First-principles data

| formula | space group | theory | result |
|---|---|---|---|
| KMnO2 | P21/m | HSE | maximum absolute local magnetic moment on Mn (atomic-sphere integration) 3.29 μB |
| NbTa2 | I4/mmm, #139 | r²SCAN | mean Bader atomic volume of tantalum 18.5 Å^3; mean Bader atomic volume of niobium 17.1 Å^3 |
| LaWN3 | Ama2 | r²SCAN shifted to the HSE06 gap | a-axis refractive index at 589 nm 2.90; b-axis refractive index at 589 nm 2.68; n (E ∥ c, λ = 589 nm) 2.72 |
| Sn4In3Ca2 | C2/m, #12 | r²SCAN | elastic stiffness constant C11 61.6 GPa; elastic stiffness constant C12 34.5 GPa; elastic stiffness constant C13 26.0 GPa; elastic stiffness constant C22 68.3 GPa; elastic stiffness constant C23 28.9 GPa; elastic stiffness constant C33 60.5 GPa |
| BaCuScTe3 | Cmcm | r²SCAN+rVV10 shifted to the HSE06 gap | a-axis refractive index at 589 nm 3.63; b-axis refractive index at 589 nm 3.26; n (E ∥ c, λ = 589 nm) 4.07 |
| AuPrGe | P63mc, #186 | r²SCAN | average Bader charge of Pr 1.67 e; average Bader charge of Au -1.12 e; average Bader charge of Ge -0.56 e |
| NaBaBi | P-62m | r²SCAN+rVV10 | magnitude of the Ba quadrupole coupling constant 50.0 MHz; frequency of the uppermost Ba NQR line 25.0 MHz |
| ZrNp3Cs3S8 | R-3m, #166 | r²SCAN+rVV10 | n(Cs 5p) per atom summed over filled states 6.0; barycentre of the filled part of the Cs 5p band referenced to the valence band edge Ev -9.73 eV; n(Np 6d) per atom summed over filled states 1.9; n(Np 5f) per atom summed over filled states 4.2; barycentre of the filled part of the Np 5f band referenced to the valence band edge Ev -0.80 eV; n(Zr 4d) per atom summed over filled states 2.5 |
| NpLaCs2Se4 | P-3m1, #164 | r²SCAN+rVV10 | hole effective mass in the ab plane 0.58 mₑ |
| Ag2P2O7 | C2/m, #12 | r²SCAN | spacing between the uppermost valence band and the next one of like spin 0.01 eV |
| RuAgNaCl6 | P-31c, #163 | r²SCAN | electron DOS mass mde 2.4 mₑ; electron effective density of states (Nc) at room temperature 9.3e+19 per cm³; energy distance to the next-lowest conduction band with the same spin orientation 0.18 eV; hole eff. mass 4.6 mₑ; density of states effective mass of holes 5.6 mₑ; Nv at room temperature 3.3e+20 per cm³ |
| CaLa3Sn12 | P4/mmm | r²SCAN | ε2^inter(0.5 eV) 77; ε2^inter(0.75 eV) 59; ε2^inter(1 eV) 63; ε2^inter(1.25 eV) 44; ε2^inter(1.5 eV) 33; ε2^inter(2 eV) 20 |
| C34H24N6O10Zn2 | P-1, #2 | r²SCAN+rVV10 shifted to the HSE06 gap | refractive index for 589 nm light polarised at an angle of 35° to the a-axis 1.54; refractive index n at 47° from [010] (λ = 589 nm) 1.98; n at 589 nm along the indicatrix axis 20° from the crystallographic c axis 2.10 |
| HfAgB | Cmcm | r²SCAN | volume per atom 14 Å³/atom |
| L1₂-ordered AgPt3 | - | r²SCAN | Pt 5d contribution to N(EF) in states per eV per Pt atom 0.90; Ag 4d contribution to N(EF) in states per eV per Ag atom 0.12 |
| NpAg3F8 | I4/mmm, #139 | r²SCAN+U | maximum ρλ over the transport axes 324 ×10⁻¹⁶ Ω m²; current spin polarization 100 % |